Simulation summary

According to DFT-PBEsol, substitutional N on the O site in OICl (space group R-3, #148) (1 in 12) has a lattice parameter along the a axis of 15.42 Å, a lattice constant c of 6.636 Å, an average nearest-neighbor distance at the doped site of 1.961 Å and a relative variation of the volume per atom of -0.266 %.
According to DFT (r2SCAN), Y3Sc3FeSb2 (space group Amm2, #38) has a lattice parameter along the a axis of 4.072 Å, a unit cell dimension b of 13.63 Å, a lattice constant c of 7.926 Å, a mass density of 5.290 g/cc, a mean NN distance of 2.885 Å and an avg. distance from Sb to its 9 NNs of 3.152 Å.